First-principles data

α-quartz SiO2 (P3221), B on Si's site next to Ge on Si's site, charge 0, spin 1/2, about C1 symmetry, nucleus: Si with 4 O at 1.61 to 1.62 Å, 3.65 Å from the atom with the most spin by PBEsol on HSE06 geometries => Voronoi atomic spin population ρ 0.000 electrons
4H-SiC, O-H pair (O$_\text{i}$–H$_\text{i}$), 4H polytype, charge 0, spin 1/2, about C1 symmetry, nucleus: C with 4 Si at 1.87 to 1.90 Å, 4.57 Å from the atom with the most spin by r²SCAN on HSE06 geometries (remark: this charge is never the stable one) => Voronoi atomic spin population ρ 0.014 electrons
m-HfO$_2$, N-C pair (N$_\text{O}$–C$_\text{O}$), charge 0, spin 1/2, on the O site with 4 Hf at a mean 2.20 Å and the O site with 3 Hf at a mean 2.08 Å, about C1 symmetry, nucleus: Hf with 6 O at 2.02 to 2.36 Å and 1 C at 2.31 Å, 2.31 Å from the atom with the most spin by DD-PBE0 on HSE06 geometries (remark: this charge is never the stable one) => Voronoi atomic spin population ρ 0.035 electrons
β-Si$_3$N$_4$, P-C pair (P$_\text{Si}$–C$_\text{Si}$), charge 0, spin 1/2, about C1 symmetry, nucleus: Si with 4 N at 1.73 to 1.77 Å, 3.0 Å from the atom with the most spin by DD-PBE0 on HSE06 geometries => Voronoi atomic spin population ρ 0.021 electrons
diamond cubic Si, Zn-Zn pair (Zn$_\text{Si}$–Zn$_\text{Si}$), charge 0, spin 1, about D3d symmetry, nucleus: Si with 4 Si at 2.34 to 2.36 Å, 2.34 Å from the atom with the most spin, mean of 12 alike by DD-PBE0 on HSE06 geometries (remark: the ground state is unsure; probably depends on the cell's size) => Voronoi atomic spin population ρ 0.017 electrons
zinc-blende Si$_{0.5}$Ge$_{0.5}$, vacancy-C pair (v$_\text{Si}$–C$_\text{Si}$), an ordered alloy, charge +1, spin 1/2, about Cs symmetry, nucleus: Si with 4 Ge at 2.40 to 2.42 Å, 6.33 Å from the atom with the most spin by HSE06 (remark: sensitive to the k-mesh) => Voronoi atomic spin population ρ 0.031 electrons, local s-channel spin population (PAW-sphere projection) 0.001 electrons, l = 1 component of the spin population in the atom's PAW sphere 0.011 electrons, d-projected spin magnetization within the atom's PAW sphere 0.001 electrons
monoclinic InGaZnO$_4$ (indium gallium zinc oxide) (P2/m), vacancy-W pair (v$_\text{In}$–W$_\text{In}$), Ga and Zn ordered in rows, charge +2, spin 1, on the In site with 6 O at a mean 2.19 Å and the In site with 6 O at a mean 2.19 Å, about C2 symmetry, nucleus: W with 6 O at 1.80 to 2.07 Å, part of the defect, 5.2 Å from the atom with the most spin by DD-PBE0 on HSE06 geometries => Voronoi atomic spin population ρ 0.000 electrons